Simulation summary

[PBEsol] Mn2V2Se3S3 (Pm), on the lattice of Co2V2Se3S3: N(E) within ~0.2 eV of EF = 0.740 states/eV per atom, degree of spin polarisation around EF = -13.63 %, largest single-site spin moment (m_max) = 2.400 Bohr magnetons